DFT results

formula; symmetry; system; method; remark; result
Mg2YAsO6; R3; R3 order with 46% unlike pairs; DD-RSH-CAM; -; calculated electronic band gap 7.28 eV
Fe7Pd9; I4/mmm; -; PBEsol; not the ground state; "density of electronic states g(E) within roughly 0.4 eV on either side of the Fermi level 1.504 states/eV per atom; spin polarization near the Fermi level -13.00 %; maximum local spin moment 2.969 μ_B"